1. OsTe2 (Pnnm): r2SCAN+rVV10 calculated band gap 0.75 eV
2. Cu3 In1 Pd2 Zn4 (Cmmm, orthorhombic): r²SCAN calculated band gap 0.00 eV
3. wurtzite ZnO (P63mc): evGW0 calculated band gap 3.25 eV; vs experiment: band gap = 3.3 eV (298 K)
4. Mg1 Na1 O4 Sb1 (Imma, orthorhombic): HSE06 calculated band gap 4.02 eV